Simulation summary

Q: What does sX-LDA give for Al4InSbAs4 (#44) (+0.5% biaxial strain in the (001) plane)?
A: The calculated band-gap energy is 1.24 eV.

Task: estimate the hybrid DFT (HSE06) result for CaH2 (P42/mnm).
Answer: calculated band-gap energy 4.01 eV

Q: What does DFT (r2SCAN) give for In5Ga2P7 (#44)?
A: The calculated band-gap energy is 1.19 eV.

Q: What does TASK give for Na2InAlSe4 (I-4)?
A: The calculated band-gap energy is 3.71 eV.